Computed values

Q: What does optB88-vdW give for VMo [Imma] (remark: doubtful: it includes the strain energy of another functional's geometry)?
A: The E_f is -0.13 eV/atom.

Q: What does HSE06 give for Hg2Zn3S3Te2 [R3m]?
A: The E_f is -0.52 eV/atom.